Simulation summary

Compound & Symmetry & Functional & Remark & Energy of formation [eV/atom] \\
\hline
Sc2AlInO6 & Cm & MACE-MPA-0 (machine-learned potential) & - & -3.0 \\
ordered GaSb$_{0.25}$As$_{0.75}$ & P-43m, #215 & r²SCAN & doubtful: it includes the strain energy of another functional's geometry & -0.4 \\
Ga$_{3}$Sc$_{2}$AlN$_{6}$ & P31m, #157 & GGA-PBE & doubtful: it includes the strain energy of another functional's geometry & -1.0 \\
IrNi$_{2}$Au & Pmmm, #47 & PET-OMat-S (machine-learned potential) & - & 0.1 \\